Simulation summary

## MgZnO2 (space group I41/amd)
DFT-r2SCAN results
formation energy from the elements: -2.30 eV atom⁻¹